Compound & System & Theory & Result \\
\hline
gaseous GeF4(OMe2) & name: (dimethyl ether)tetrafluorogermanium & ωB97X-D3(BJ) & shortest center-to-ligand Ge-F distance 1.716 Å; longest Ge(center)–F(ligand) distance 1.723 Å; Ge–O distance 2.165 Å; smallest F–Ge–F bond angle 98 deg; largest ∠F–Ge–F 119 deg; minimum bond angle θ(F–Ge–O) 82 deg \\
gaseous GeF4(PMe3)⁻ & doublet, in loosely held pieces, anion of: tetrafluoro(trimethylphosphine)germanium & ωB97X-D3(BJ) & d_min(Ge–F) 1.772 Å; Ge–P distance 5.004 Å \\
gaseous GeF3(OH)⁻ & doublet, anion of: trifluoro(hydroxy)germane & ωB97X-D3(BJ) & shortest center-to-ligand Ge-F distance 1.780 Å; longest Ge(center)–F(ligand) distance 1.880 Å; Ge–O distance 1.807 Å; smallest F–Ge–F bond angle 94 deg; largest ∠F–Ge–F 167 deg; minimum bond angle θ(F–Ge–O) 92 deg \\